Simulation summary

1. clean α-Al2O3(0001) slab, surface Al atom (bonded to 3 O, and to O of the adsorbate; 0.2 Å above the adsorbate-free surface's top heavy atom) beside intact adsorbed N2O, adsorbed at an areal density of 0.73/nm²: r²SCAN ΔSCF on r²SCAN+rVV10 geometries core-level Al 2p3/2 binding-energy shift (relative to the substrate's own line) 0.26 eV, initial-state part of the Al 2p3/2 shift (relative to the substrate's own line) -0.18 eV, final-state (screening) part of the Al 2p3/2 shift (relative to the substrate's own line) 0.44 eV
2. NiAl(110) (clean surface), surface Al atom (bonded to 6 Ni and 4 Al, and to O of the adsorbate; level with the adsorbate-free surface's top heavy atom; one of 2 alike) beside reacted H2O2 (split into 2 × OH (on Al and Ni)), adsorbed at an areal density of 1.08/nm²: RPBE ΔSCF on r²SCAN+rVV10 geometries (remark: its lab check passed, but had no case like this; other products may be lower) core-level Al 2p3/2 binding-energy shift (relative to the substrate's own line) 0.46 eV
3. RuAl(110) (clean surface), Al atom (in C4H10AlO; bonded to O and C, and to 2 Ru of the surface) of reacted AlMe2(OiPr) (split into C4H10AlO (on Al and Ru) and CH3 (on Ru)), adsorbed at an areal density of 1.00/nm²: PBEsol ΔSCF on r²SCAN+rVV10 geometries (remark: its lab check passed, but had no case like this; other products may be lower) core-level Al 2p3/2 binding-energy shift (relative to the substrate's own line) 0.76 eV
4. AlN(10-10) (clean surface), surface Al atom (bonded to 3 N, and to C of the adsorbate; 0.2 Å above the adsorbate-free surface's top heavy atom) beside reacted SiMe3(NMe2) (split into C4H12NSi (on Al and N) and CH3 (on Al)), adsorbed at an areal density of 1.08/nm²: PBEsol ΔSCF on r²SCAN+rVV10 geometries (remark: its lab check passed, but had no case like this; other products may be lower) core-level Al 2p3/2 binding-energy shift (relative to the substrate's own line) 0.41 eV
5. Si(100)-(2×1), with one OH and one H on each dimer, and every OH on the same side of the row, Al atom (bonded to 3 Cl, and to O of the surface) of intact adsorbed AlCl3, coverage 0.85 per nm²: r²SCAN ΔSCF on r²SCAN+rVV10 geometries (remark: not checked against measurements) core-level Al 2p3/2 binding-energy shift (relative to Al bonded to 3 Cl in gaseous AlCl3) -2.96 eV, initial-state part of the Al 2p3/2 shift (relative to Al bonded to 3 Cl in gaseous AlCl3) -1.52 eV, final-state (screening) part of the Al 2p3/2 shift (relative to Al bonded to 3 Cl in gaseous AlCl3) -1.44 eV